Calculations on B replacing Si at the coincidence-lattice interface between Si-terminated NiSi₂(111) and Ta-terminated TaN(0001) in the WC structure (solute occupying an Si site 1.0 Å from the interface plane, one per 0.88 nm², surface cells matched 7:12, rotated by 10.9°, TaN strained -1% and -1%) with r2SCAN meta-GGA (remark: not checked against measurements; an idealized interface, with no sites tried inside the TaN) yield a segregation energy from a substitutional site in bulk NiSi2 (negative if bound) of -0.39 eV.
Calculations on NiSi₂(111)/TiN(111) coincidence interface with Si and Ti terminations respectively, Mn on a Si site (solute occupying an Si site 2.6 Å from the interface plane, one per 0.88 nm², surface cells matched 7:12, rotated by 10.9°, TiN strained -2.8% and -2.8%) with r2SCAN meta-GGA (remark: not checked against measurements; an idealized interface, with no sites tried inside the TiN) yield a segregation energy from a substitutional site in bulk NiSi2 (negative if bound) of 0.38 eV.
Calculations on Al substituting for Ni at the coincidence interface of Si-terminated NiSi2(111) with O-terminated α-quartz SiO2(0001) (one solute per 0.88 nm² of interface, lattice-matched at 7:4 surface cells with a 19.1° twist, mismatch strain of 2.4% and 2.4% taken up by SiO₂) with RPBE (remark: not checked against measurements; an idealized interface, with no sites tried inside the SiO2; the partner has distorted) yield a segregation energy from a substitutional site in bulk NiSi2 (negative if bound) (most stable site) of -1.22 eV.
With r2SCAN meta-GGA, we obtain for the Cu_Si substitution at the CSL Σ5 (210)[001] symmetric tilt boundary in CaF2-structured NiSi₂ (A = 1.30 nm² per solute) (remark: not checked against measurements) a segregation energy from a substitutional site in bulk NiSi2 (negative if bound) (most stable site) of 0.07 eV.